{"formula": "wurtzite ZnO", "sg": "P6_3mc, No. 186", "case": "Ga_Zn–Ag_Zn, charge +1, spin 1/2, about C1 symmetry, nucleus: Zn with 4 O at 1.96 to 1.99 Å, 3.07 Å from the atom with the most spin", "xc": "r²SCAN on HSE06 geometries", "CQ(⁶⁷Zn) [MHz]": -6.67, "spin-up minus spin-down electron count in the atom's Voronoi cell [electrons]": 0.008}